DFT results

Crystal & Symmetry & System & Theory & Remark & Result \\
\hline
α-Al2O3 & R-3c & Pt on Al's site, charge 0, spin 1/2, about C1 symmetry, nucleus: O with 3 Al at 1.84 to 1.99 Å and 1 Pt at 2.00 Å, 2.0 Å from the atom with the most spin, mean of 2 alike & r2SCAN on HSE06 geometries & in a test radical the isotropic part was over 25% off the all-electron value & isotropic part of the ¹⁷O hyperfine tensor -11.3 MHz; ¹⁷O anisotropic hfi parameter (A∥ − a)/2 -2.97 MHz \\
monoclinic HfO2 & P21/c & Lu on Hf's site next to Ti on Hf's site, charge +1, spin 1, about C1 symmetry, nucleus: O with 1 Ti at 1.82 Å, 1 Hf at 2.20 Å and 1 Lu at 2.26 Å, 2.59 Å from the atom with the most spin & DD-PBE0 on HSE06 geometries & - & isotropic part of the ¹⁷O hyperfine tensor -6.50 MHz; ¹⁷O anisotropic hfi parameter (A∥ − a)/2 -7.40 MHz; eQV_zz/h at the ¹⁷O nucleus -1.90 MHz; integrated spin magnetization in the atom's Voronoi volume 0.090 electrons \\